{"compound": "glassy Al2SiO5", "system": "one Kr atom, at one cell's bottleneck, in a ring of 3 Al, 3 Si and 6 O atoms, centred 2.19 Å from the nearest atom of the undisturbed glass, closest contact Kr to O 2.56 Å", "method": "r2SCAN on r2SCAN+rVV10 geometries", "remark": "not checked against measurements; a learned potential made the glass; bonds of the glass change; counted from a lower form of the glass", "diffusion barrier (highest point on the lowest-barrier path through the glass, relative to the lowest-energy site) [eV]": 2.54}